[r2SCAN+SOC] Cu2ZnI2Cl2 (space group Cmm2, #35): energy of formation = -0.71 eV/atom